{"formula": "C", "sg": "P6/mmm", "case": "neutral lattice vacancy, 72-atom cell, from the pure elements", "xc": "rev-vdW-DF2", "remark": "doubtful", "defect formation energy [eV]": 7.97, "lab value": "C (graphite, P63/mmc): vacancy formation energy = 7 eV (experimental estimate)"}
{"formula": "TiMo7", "sg": "P2/m", "case": "neutral missing molybdenum atom (site 2 of 4), 32-atom cell, Mo-rich", "xc": "LDA", "remark": "doubtful: it includes the strain energy of another functional's geometry", "defect formation energy [eV]": 3.95}
{"formula": "V9S8", "sg": "P1", "case": "neutral missing vanadium atom (site 5 of 9), 34-atom cell, V-rich", "xc": "HSE", "remark": "doubtful: it includes the strain energy of another functional's geometry", "defect formation energy [eV]": 2.33}
{"formula": "GeSi3", "sg": "P3m1", "case": "neutral missing silicon atom (site 4 of 6), 32-atom cell, Ge-rich", "xc": "PET-OMAD-S (machine-learned potential)", "defect formation energy [eV]": 3.39}
{"formula": "K2Hg2SO3Cl4", "sg": "P21/m", "case": "neutral O vacancy (2-fold site), 24-atom cell, from the pure elements", "xc": "r²SCAN", "defect formation energy [eV]": 2.56}
{"formula": "MgAg2MnO4", "sg": "P2/m", "case": "neutral silver antisite on the manganese site, 32-atom cell, from the pure elements", "xc": "HSE", "remark": "doubtful: it includes the strain energy of another functional's geometry", "defect formation energy [eV]": 7.00}
{"formula": "TiRuSi", "sg": "Pnma", "case": "neutral missing titanium atom, 24-atom cell, from the pure elements", "xc": "r²SCAN", "defect formation energy [eV]": 4.04}
{"formula": "SrAg3Al2", "sg": "Cmcm", "case": "neutral Ag vacancy (8-fold site), 24-atom cell, from the pure elements", "xc": "GGA-PBEsol", "defect formation energy [eV]": 1.06}
{"formula": "TiNi2Si6", "sg": "P-3m1", "case": "neutral missing silicon atom (next to 1 Ni, 3 Si and 3 Ti), 36-atom cell, from the pure elements", "xc": "HSE", "remark": "doubtful: it includes the strain energy of another functional's geometry", "defect formation energy [eV]": 1.16}
{"formula": "Mg3Ag4Al", "sg": "R-3m", "case": "neutral missing silver atom (next to 6 Ag, 1 Al and 7 Mg), 32-atom cell, from the pure elements", "xc": "GGA-PBEsol", "defect formation energy [eV]": 0.73}
{"formula": "Y2PdGe2", "sg": "P4/mbm", "case": "neutral palladium antisite on the germanium site, 30-atom cell, from the pure elements", "xc": "r²SCAN", "defect formation energy [eV]": 0.44}
{"formula": "CaCuBN", "sg": "P4/nmm", "case": "neutral missing copper atom, 32-atom cell, from the pure elements", "xc": "GGA-PBEsol", "remark": "doubtful", "defect formation energy [eV]": 1.10}